Computed values

[r²SCAN] the Σ9 (552)/(-1-12)[1-10] asymmetric tilt grain boundary in bcc Fe (remark: r2SCAN probably overstates its magnetism): shortest Fe-Fe distance = 2.26 Å